| compound | case | method | remark | log10 of the reaction probability per collision from the gas (300 °C, if the layer doesn't block it) |
|---|---|---|---|---|
| reaction Ru(PhEt)(chd)* → Ru(chd)* + PhEt* on Ru(10-15) precovered with 5.9 CO per nm² | 1.69 nm² cell, PhEt: ethylbenzene, chd: 1,3-cyclohexadiene | harmonic transition-state theory on RPBE//rev-vdW-DF2 | may be too fast, as any rise to the separated fragments isn't counted | -11.8 |